Computed values

compound	symmetry	case	functional	remark	result
SnGe₃Te₄	Pm	(001) biaxial strain, ε = -2%	rev-vdW-DF2	-	ΔE vs. the undeformed cell 6.012 meV/atom; average in-plane stress (σxx + σyy)/2 (tensile > 0) -1.627 GPa
Sb₂Te₃ (antimony telluride)	-	sheet	PBE+D3(BJ)	-	EA 4.1 eV
Ba2NdPaO6	Fm-3m	-	r²SCAN	-	magnetic moment 0.3 μB per atom
SnMoS₄	-	sheet	PBE	-	electron work function 5.7 eV
GaYInScN₄	P2/m	-	PET-OMat-S (machine-learned potential)	without LO-TO splitting	maximum zone-center phonon frequency (no LO-TO splitting) 607 cm⁻¹
W2Nb2Se7Te	Pm	+1.5% biaxial strain in the (001) plane	PBE	-	theoretical energy band gap 0.0 eV
CsCl-type AgLi	Pm3̄m	+2% strain along the [110] axis, no transverse cell relaxation	PBEsol	-	lowest zone-center optical phonon frequency (negative if imaginary) 319.8 cm⁻¹
Ti₂PbSrO₆	P4/mmm	(001) biaxial strain, ε = -1.2%	PBE	-	ΔE vs. the undeformed cell 3.762 meV/atom; average in-plane stress (σxx + σyy)/2 (tensile > 0) -4.163 GPa
ZrS₂ (zirconium disulfide)	P3̄m1	(0001) biaxial strain, ε = -2.25%	PBE+D3(BJ)	-	strain perpendicular to the (0001) plane 0.806 %
LiH₂N	I4̄	-	r2SCAN+D3(BJ)	-	theoretical energy band gap 4.1 eV
MoWTe₄	-	sheet, biaxial strain ε∥ = +1%	revPBE	-	density of electronic states g(E) within roughly 0.2 eV on either side of the Fermi level 0.179 states/eV per atom
LiInTe2	Fd-3m	-	r²SCAN	doubtful: it includes the strain energy of another functional's geometry	energy relative to the ordered R3̄m structure 1.224 meV/atom